Simulation summary

Pd2Pt8Zn (space group C2/m, No. 12) | r2SCAN meta-GGA | unscreened intraband plasma energy 3.73 eV | lowest principal unscreened plasma frequency 3.33 eV | plasmonic figure of merit −ε′/ε″ at 633 nm 0.83 | total solar absorptance of an opaque surface 24 % | luminous transmittance of a 10 nm thick film 17 % | energy width ΔE of the hyperbolic window 0.00 eV
VNi2Ru (space group I-4m2) | r2SCAN meta-GGA | unscreened intraband plasma energy 4.36 eV | ħω of the lowest plasmon 11.33 eV | total solar absorptance of an opaque surface 33 % | luminous transmittance of a 10 nm thick film 8 % | energy width ΔE of the hyperbolic window 0.00 eV | average interband contribution to Im(ε) in the 800–2500 nm range 53